DFT results

crystal; space group; system; method; remark; result
HfSiO4; I41/amd; Ti on Hf's site next to interstitial H, charge +1; r²SCAN; -; "Bader effective charge of an individual O atom at a distance of 3.5 Å from the defect center -1.48 e; Bader effective charge of an individual Si atom at a distance of 3.7 Å from the defect center 3.19 e; Bader effective charge of an individual O atom at a distance of 3.7 Å from the defect center -1.49 e"
wurtzite AlN; P63mc; Ca on Al's site next to interstitial H, net spin 0 μB at charge 0 and 1 μB at charge -1, in a metastable form at charge -1; DD-r²SCAN + one-dimensional multiphonon theory with HSE06 coupling; "one charge is never the lowest (negative U); one vibration describes it poorly; such values missed their lab check badly, and real capture can be far faster"; direct MPE electron capture cross section at 300 K (initial charge 0) 3.4e-18 cm²
cubic Y2O3; -; substitutional zirconium on the yttrium site, charge 0, spin 1/2, on the Y site with 6 O at a mean 2.28 Å, about C3 symmetry, nucleus: Y with 6 O at 2.25 to 2.32 Å, 3.5 Å from the atom with the most spin, mean of 3 alike; PBEsol on HSE06 geometries; "hardly checked against measurements for such a metal; the isotropic part lacks core polarization"; "A_iso(⁸⁹Y) -5.03 MHz; ⁸⁹Y uniaxial hyperfine constant (A∥ − a_iso)/2 -0.09 MHz"
parallel bilayer GaS with AbbA BccB stacking; -; under 2 GPa of vertical compressive stress, atomic planes lettered upward, capitals mark anions; rev-vdW-DF2; not checked against measurements; "valence band maximum with respect to the top-surface vacuum level -6.012 eV; CB edge position vs. top vacuum level -4.104 eV"